DFT results

PBEsol run on monoclinic Hf0.5Zr0.5O2, space group P21/c, with Si substituted on 6.25% of the cation sublattice, +1% biaxial strain relative to the polar phase's (001) plane, lowest-energy orientation for this phase, one Hf15Zr15Si2O64 SQS cell (remark: not checked against measurements) finished: tr(ε^S)/3 (static, relative) = 19.0, static permittivity normal to the film at fixed strain, with its long axis in the film's plane and its twofold axis in the film's plane = 21.3, direction-averaged optical permittivity = 5.02, smallest principal static relative permittivity, strain-clamped = 16.7, intermediate principal component of the static permittivity tensor (clamped) = 19.0, largest principal static εr at constant strain = 21.4